{"compound": "TaMo8", "space_group": "I4/mmm", "system": "at 4.5 gigapascals", "method": "PBEsol", "lowest ω_opt(Γ) (< 0 if imaginary) [cm⁻¹]": 130.5}
{"compound": "NiAu4Cu", "space_group": "P4/mmm", "method": "PBEsol", "lowest ω_opt(Γ) (< 0 if imaginary) [cm⁻¹]": 53.00}
{"compound": "NiZn2Si", "space_group": "I4/mmm", "method": "PBEsol", "lowest ω_opt(Γ) (< 0 if imaginary) [cm⁻¹]": 119.8}
{"compound": "RhAlBr6", "space_group": "C2", "method": "r²SCAN+D3(BJ)", "lowest ω_opt(Γ) (< 0 if imaginary) [cm⁻¹]": 75.75}
{"compound": "Rb2NaLiTe2", "space_group": "P-4m2", "method": "PBEsol", "lowest ω_opt(Γ) (< 0 if imaginary) [cm⁻¹]": 49.95, "orientationally averaged electronic relative permittivity ε_r,∞": 4.433, "direction-averaged lattice contribution to the thermal conductivity at 300 K [W/m-K]": 0.981, "300 K lattice thermal conductivity (LTC) transverse to the c axis [W/m-K]": 1.080, "lattice thermal conductivity in the c direction at 300 K [W/m-K]": 0.781, "κ_l,avg (300 K, no isotope scattering) [W/m-K]": 0.988}
{"compound": "NaAgCdPbO4", "space_group": "I-4", "method": "PBEsol", "lowest ω_opt(Γ) (< 0 if imaginary) [cm⁻¹]": 32.00}
{"compound": "Hg3CdSe2Te2", "space_group": "R3m", "method": "r²SCAN", "lowest ω_opt(Γ) (< 0 if imaginary) [cm⁻¹]": 16.12}
{"compound": "Zr2Ta2Rh", "space_group": "I4/mmm", "method": "PET-OMAD-S (machine-learned potential)", "lowest ω_opt(Γ) (< 0 if imaginary) [cm⁻¹]": 82.74}